According to harmonic transition-state theory on RPBE//rev-vdW-DF2, the surface reaction HF(a) → F(a) + H(a) over Si-terminated NbSi₂(101̄2) precovered by F at 16.3 per nm² (1.53 nm² cell) (remark: the layer has a lower arrangement that the search missed; the barrier may be too high, as the path starts above the reactants' lowest state; the surface itself rearranges; the layer rearranges into a higher form than its reference, and a lower one may exist; may include a further rebuilding of the surface) has a log10 of the reactive sticking probability at 300 °C, assuming no blocking by the layer of -16.7.

At the harmonic transition-state theory on r2SCAN+rVV10//rev-vdW-DF2 level, the reaction N2H4* → 2 NH2* on Rh(111) precovered with 1.9 (MeCp) per nm² (1.57 nm² cell) (remark: the same calculation in rev-vdW-DF2 missed its lab check on clean surfaces' barriers; any barrier to entering the layer is left out; the slab's lower magnetic state isn't used) shows a log10 of the reactive sticking probability at 300 °C, assuming no blocking by the layer of 0.0.

According to harmonic transition-state theory on RPBE//rev-vdW-DF2, the reaction Mo(PhMe)2* → Mo(cyclo[C(CH2)CHCHCHCHCH])(PhMe)* + H* on Mo(110) precovered with 9.1 NH per nm² (1.75 nm² cell) (remark: the layer has a lower arrangement that the search missed; the barrier may be too high, as the path starts above the reactants' lowest state; the layer rearranges into a higher form than its reference, and a lower one may exist; any barrier to entering the layer is left out; may be too fast, as any rise to the separated fragments isn't counted) has a log10 of the reactive sticking probability at 300 °C, assuming no blocking by the layer of -27.0.

According to harmonic transition-state theory on optB88-vdW//rev-vdW-DF2, the reaction Ru(PhEt)(chd)* → Ru(PhEt)* + chd* on Ru(10-15) precovered with 5.9 CO per nm² (1.69 nm² cell, PhEt: ethylbenzene, chd: 1,3-cyclohexadiene) (remark: the same calculation in rev-vdW-DF2 missed its lab check on clean surfaces' barriers; the barrier may be far too high, as the path may not begin at the reactant's lowest pose; the barrier may be far too high, as the top wasn't joined to the reactant; no saddle, as the path falls straight to the products; may be too fast, as any rise to the separated fragments isn't counted) has a log10 of the reactive sticking probability at 300 °C, assuming no blocking by the layer of 0.0.

At the harmonic transition-state theory on r2SCAN+rVV10//rev-vdW-DF2 level, the decomposition of Al(CH₃)₂Cl* to Al(CH₃)₂* + Cl* over aluminum-terminated Al₃Ta(110) with preadsorbed iodine (5.7 atoms/nm²) (1.4 nm² cell) (remark: the same calculation in rev-vdW-DF2 missed its lab check on clean surfaces' barriers; the layer rearranges into a higher form than its reference, and a lower one may exist; any barrier to entering the layer is left out; may be too fast, as any rise to the separated fragments isn't counted) shows a log10 of the reactive sticking probability at 300 °C, assuming no blocking by the layer of -2.5.

According to harmonic transition-state theory on RPBE//rev-vdW-DF2, the reaction Ir(MeCp)(cod)* → Ir(cod)* + (MeCp)* on Ir(111) precovered with 7.4 O per nm² (1.61 nm² cell, cod: 1,5-cyclooctadiene) (remark: any barrier to entering the layer is left out; DFT didn't follow the whole path; may be too fast, as any rise to the separated fragments isn't counted) has a log10 of the reactive sticking probability at 300 °C, assuming no blocking by the layer of -22.6.

According to harmonic transition-state theory on rev-vdW-DF2, the reaction Ni(CH2CHCH2)(Cp)* → Ni(CH2CHCH2)* + (Cp)* on Si-terminated NiSi2(111) precovered with 5.2 CH2CHCH2 per nm² (1.15 nm² cell) (remark: this method missed its lab check on clean surfaces' barriers; counts from the reactant's rearranged layer; the top may be too high, as its layer is in a higher form than the reactant's; the search may have missed a lower arrangement of the layer; a lower path may have been missed; only an estimate, as no saddle converged; may be too fast, as any rise to the separated fragments isn't counted) has a log10 of the reactive sticking probability at 300 °C, assuming no blocking by the layer of -36.9.

According to harmonic transition-state theory on RPBE//rev-vdW-DF2, the reaction Ni(dmap)2* → Ni(CH3N(CH3)CH2C(CH3)O)(dmap)* + H* on Al-terminated NiAl(100) (dmap: 1-dimethylamino-2-propoxide) (remark: the barrier may be too low, as DFT didn't follow the whole path) has a log10 of the reaction probability per gas-surface collision at 300 °C of 0.0.

At the harmonic transition-state theory on optB88-vdW//rev-vdW-DF2 level, the SiH₂I₂* → SiH₂I* + I* reaction on Ni-precovered (22.9 Ni/nm²), Ni-terminated δ-Ni₂Si(100) with axes b < a < c (1.05 nm² cell) (remark: the same calculation in rev-vdW-DF2 missed its lab check on clean surfaces' barriers; the saddle is mainly another motion than the bond's breaking; further bonds break past the saddle) shows a log10 of the reaction probability per gas-surface collision at 300 °C of 0.0.

According to harmonic transition-state theory on r2SCAN+rVV10//rev-vdW-DF2, WOCl₄* → WCl₄* + O* on the Si-terminated tetragonal WSi₂(112) surface with 3.2 N(CH₃)₂/nm² preadsorbed (1.24 nm² cell) (remark: the same calculation in rev-vdW-DF2 missed its lab check on clean surfaces' barriers; the barrier may be far too high, as the path may not begin at the reactant's lowest pose; the surface itself rearranges; the path may rise further; any barrier to entering the layer is left out; only an estimate, as no saddle converged; may be too fast, as any rise to the separated fragments isn't counted) has a log10 of the reactive sticking probability at 300 °C, assuming no blocking by the layer of 0.0.

According to harmonic transition-state theory on rev-vdW-DF2, scission of Ti(C₆H₆)₂* into Ti(C₆H₆)* and C₆H₆* on Si-terminated TiSi₂ (111) in the C54 structure, precovered with 13.2 H atoms per nm² (1.82 nm² cell) (remark: this method missed its lab check on clean surfaces' barriers; the layer has a lower arrangement that the search missed; the surface itself rearranges; counts from the reactant's rearranged layer; the search may have missed a lower arrangement of the layer; may include a further rebuilding of the surface; any barrier to entering the layer is left out; DFT didn't follow the whole path; the saddle is mainly another motion than the bond's breaking; may be too fast, as any rise to the separated fragments isn't counted) has a log10 of the reactive sticking probability at 300 °C, assuming no blocking by the layer of -5.0.

At the harmonic transition-state theory on optB88-vdW//rev-vdW-DF2 level, the reaction Si3H8* → SiH3SiH2SiH2* + H* on Ni/Si-terminated NiSi(111) precovered with 6.9 Cl per nm² (1.16 nm² cell) (remark: the same calculation in rev-vdW-DF2 missed its lab check on clean surfaces' barriers; any barrier to entering the layer is left out) shows a log10 of the reactive sticking probability at 300 °C, assuming no blocking by the layer of -3.6.